First-principles data

| compound | symmetry | experiment | method | compression modulus [GPa] |
|---|---|---|---|---|
| half-Heusler LiInGe | - | - | MACE-MPA-0 (machine-learned potential) | 43 |
| Na2 Nb1 S4 V1 | P-6m2, no. 187 | - | DFT-LDA | 90 |
| rock salt hafnium carbide | - | bulk modulus = 241 GPa (298 K) | DFT (r2SCAN) | 253 |
| CaNi2GeSi | P4/nmm | - | MACE-MPA-0 (machine-learned potential) | 100 |